Computed values

Q: What does ωB97M-V/SMD//B3LYP-D4 with no outer waters give for aqueous [Ce(C4H5NO4)(H2O)6]⁺ (tricapped trigonal prismatic, doublet, ligand bound by 1 amine N and 2 carboxyl O; ligand, in any protonation state: L-aspartate)?
A: The highest occupied MO energy is -8.631 eV, the LUMO level (possibly a diffuse orbital) is 0.315 eV, the implicit solvation energy is -609.2 kJ mol⁻¹ and the μ about the COM is 32.32 D.

Q: What does ωB97M-V/SMD//B3LYP-D4 with no outer waters give for aqueous [Ce(C6H4O2)2(OH)(H2O)]²⁻ (roughly trigonal prismatic, doublet, ligand bound by 4 phenolic O; ligand, in any protonation state: catecholate)?
A: The highest occupied MO energy is -6.878 eV, the LUMO level (possibly a diffuse orbital) is 0.678 eV, the implicit solvation energy is -717.5 kJ mol⁻¹ and the μ about the COM is 4.55 D.

Task: estimate the ωB97M-V/SMD//B3LYP-D4 with no outer waters result for [BiBr(H2O)7]²⁺ in aqueous solution (DD-8 geometry, singlet).
Answer: highest occupied MO energy -10.104 eV, LUMO level (possibly a diffuse orbital) 0.308 eV, implicit solvation energy -918.4 kJ mol⁻¹ and μ about the COM 13.88 D

Task: estimate the ωB97M-V/SMD//B3LYP-D4 with no outer waters result for aqueous [Ru(C2H3O2)3(H2O)3] (octahedral, doublet, ligand bound by 3 carboxyl O; ligand, in any protonation state: acetate).
Answer: highest occupied MO energy -9.228 eV, LUMO level (possibly a diffuse orbital) -0.917 eV, implicit solvation energy -80.6 kJ mol⁻¹ and total dipole moment 2.36 D

Task: estimate the ωB97M-V/SMD//B3LYP-D4 with no outer waters result for [Rh(NH3)(H2O)5]³⁺(aq) (S = 0 state in an octahedral environment).
Answer: highest occupied MO energy -11.783 eV, LUMO level (possibly a diffuse orbital) -0.661 eV, implicit solvation energy -1978.5 kJ mol⁻¹ and μ about the COM 1.37 D

Q: What does ωB97M-V/SMD//B3LYP-D4 with no outer waters give for the aqueous [Co(C6H6O7)(H2O)3]⁺ ion (octahedral, singlet, ligand bound by 1 alcohol OH and 2 carboxyl O, protonated at carboxyl O and coordinated alcohol O; ligand, in any protonation state: citrate) (remark: a species may have a lower form)?
A: The highest occupied MO energy is -10.523 eV, the LUMO level (possibly a diffuse orbital) is -0.755 eV, the implicit solvation energy is -451.4 kJ mol⁻¹ and the μ about the COM is 19.64 D.

Q: What does ωB97M-V/SMD//B3LYP-D4 with no outer waters give for [Sn(C2H3O2)(OH)4(H2O)]− in water (octahedral, singlet, ligand bound by 1 carboxyl O; ligand, in any protonation state: acetate)?
A: The highest occupied MO energy is -10.424 eV, the LUMO level (possibly a diffuse orbital) is 0.467 eV, the implicit solvation energy is -301.6 kJ mol⁻¹ and the μ about the COM is 1.07 D.

Q: What does ωB97M-V/SMD//B3LYP-D4 with no outer waters give for aqueous [WO(H3SiO4)(OH)2(H2O)2] (distorted octahedral, doublet, ligand bound by 1 O, protonated at O ×3; ligand, in any protonation state: silicate)?
A: The highest occupied MO energy is -7.723 eV, the LUMO level (possibly a diffuse orbital) is 0.515 eV, the implicit solvation energy is -226.5 kJ mol⁻¹ and the total dipole moment is 19.03 D.